DFT results

formula, space group, case, method, remark, result
rhombohedral GdZnPO, R-3m, -, MACE-MPA-0 (machine-learned potential), -, ΔEf -1.94 eV/atom
PbTiN2, R-3m, on the lattice of GeTiN2, PBE, -, mean NN distance 2.147 angstrom; average of the 6 shortest interatomic distances from the Pb site 2.466 angstrom
Pt3S2Se4, P-3m1, +0.75% uniaxial strain along [11-20], PBE+D3(BJ), -, mean transverse normal strain -0.302 %
Sr2TiNbO6, P4/mmm, -0.8% uniaxial strain along [001], r2SCAN, -, density of states within about 0.2 eV of the Fermi energy 0.196 states/eV per atom
rhombohedral Y2Sc3N5, R-3m, -, PET-OMAD-S (machine-learned potential), -, bulk modulus B 185 GPa
MnZnTe2, R3m, -, PBEsol, not the ground state, net magnetization 1.24 μB per atom
hexagonal CoCu, P-6m2, under uniaxial strain of +1% in the [11-20] direction, PBEsol, -, density of states within about 0.2 eV of the Fermi energy 1.042 states/eV per atom; mean carrier speed at the Fermi energy 3.070 10⁵ m/s; spin polarization around the Fermi energy -65.79 %; maximum local spin moment 1.565 Bohr magnetons; total energy per atom referenced to zero strain 0.679 meV per atom
trigonal BaSr2Zr3O9, P-3m1, -, PBE, -, ΔEf -3.25 eV/atom
TiMoC2, P4/mmm, -, PBEsol, -, V/N 10.0 Å³/atom
Hf3Zr2N5, R-3m, at 12 GPa, PET-OMAD-S (machine-learned potential), -, V/N 11.0 Å³/atom
cubic K2InGaCl6, Fm-3m, -, SevenNet-0 (machine-learned potential), -, V/N 30.9 Å³/atom
cubic MnZn, Pm-3m, -, WC, -, net magnetization 1.40 μB per atom